Calculated properties

Calculations on an O atom (bonded to 1 Ga and 2 Zn; 3.75 Å from the defect) at interstitial H (charge +1; as a hydroxyl; nearest metals Zn at 2.4 Å, Ga at 2.6 Å, Ga at 2.6 Å, In at 3.1 Å and Zn at 3.2 Å) in reduced-density amorphous InGaZnO4 (ρ = 5.53 g cm⁻³) with LAK on r2SCAN geometries (remark: such values missed their lab check; a learned potential made the glass) yield a nuclear quadrupole coupling constant C_Q of ¹⁷O of -3.60 MHz. With HSE06, we obtain for interstitial Mo in Cu2O in Pn-3m (remark: the guest may have taken a host atom's site; this charge state isn't settled) a nearest-neighbour Mo–O distance, charge state +2 of 1.95 Å and a nearest-neighbour Mo–O distance, charge state +1 of 1.96 Å. With CCSD(T)//ωB97X-D3(BJ), we obtain for the gas-phase dissociative electron attachment e⁻ + BMe(OH) → B(OH) + CH3⁻ (remark: not checked against measurements) a thermodynamic energy threshold E_thr at 0 K of 2.20 eV. Calculations on the gas-phase reaction Mo(CH2CHCH2)4 → Mo(CH2CHCH2)2 + CH2CHCH2CH2CHCH2 with rev-vdW-DF2//PBE0-D3(BJ) (remark: the same calculation in ωB97M-V missed its lab check on main-group barriers; the saddle lies below the separated products; the products need a change of spin) yield a ΔH‡ at 298 K for one step of 121.0 kJ/mol. With ωB97M-V//r2SCAN+rVV10, we obtain for the reaction PH3 → PH2* + H* (with the H going to the surface's O) on amorphous HfO2 film surface with an areal OH density of 6.7/nm² (1.19 nm² of surface per supercell) (remark: r2SCAN+rVV10 missed its lab check on barriers; one patch of a glass that a learned potential made; other bonds change too) an activation energy from the adsorbed state of 1.08 eV and a transition-state energy referenced to the reactants at infinite separation of 0.47 eV. Calculations on SnO2 (P42/mnm) with Bi on 6.25% of the Sn sites (1.7×10²¹ cm⁻³) (periodic array of neutral dopants, at the undoped r2SCAN lattice, no spin-orbit coupling) with TASK on r2SCAN geometries (remark: not checked against measurements; its carriers are neither clearly free nor bound) yield a total moment μ_tot per dopant of 0.97 μ_B, a local magnetic moment of Bi of 0.30 μ_B and a mag. moment on the atoms bonded to Bi of 0.61 μ_B. Calculations on the reaction HfCp(NMe2)3 → Hf(NMe2)3* + C5H5* (HfCp(NMe2)3 = (cyclopentadienyl)tris(dimethylamido)hafnium) on bare C54-TiSi2(001) slab (1.57 nm² of surface per supercell) with rev-vdW-DF2//r2SCAN+rVV10 (remark: r2SCAN+rVV10 missed its lab check on barriers; a higher saddle may lie on the way; the adsorbed molecule has a nearly broken bond; the slab has a lower form) yield an activation energy from the adsorbed state of 0.47 eV. With harmonic transition-state theory on RPBE//rev-vdW-DF2, we obtain for the reaction CN* → C* + N* on Si-terminated CoSi2(111) precovered with 16.1 Si per nm² (slab area 1.12 × 10⁻¹⁴ cm² per cell) (remark: the saddle has no imaginary mode on a rigid slab; the surface itself rearranges) a log10 of the forward rate constant in s⁻¹ at 200 °C of -14.7, a log10 of the forward rate constant in s⁻¹ at 300 °C of -10.2 and a log10 of the forward rate constant in s⁻¹ at 400 °C of -7.0. With RPBE-D3//r2SCAN+rVV10, we obtain for adsorption system of SiH3 on hydroxylated Al2O3(0001) (α phase), 15.3 bridging OH nm^-2 (not dissociated, surface concentration 0.73E14 cm-2) (remark: not checked against measurements) an adsorption energy, negative when adsorption is favourable of -0.37 eV. With B3LYP-D4/C-PCM, we obtain for the fourth transition state in the aqueous cleavage of the Si-N bond of Si(OSiH3)(NH2)2-NHSiH3 (a cluster model of silicon oxynitride) by H3PO4 (3 further explicit waters, etchant at 1 mol/L, associative path; at this point: H transfer) a Si–N(leaving group) distance of 1.843 Å and an imaginary frequency magnitude of 214 cm⁻¹. With HSE06 on r2SCAN+rVV10 geometries, we obtain for polar orthorhombic (Pca21) Hf0.5Zr0.5O2 with Al on 6.25% of the cation sites and compensating vacancies on 1.56% of the O sites ((111) film at +2% biaxial strain, one quasi-random Hf15Zr15Al2O63 cell) (remark: not checked against measurements) a calculated band-gap energy (counting any defect levels) of 5.1 eV. With RPBE//rev-vdW-DF2, we obtain for the reaction CH2CHC* → CHCHC* + H* on Co(0001) a forward activation barrier from the adsorbed reactant of 0.56 eV.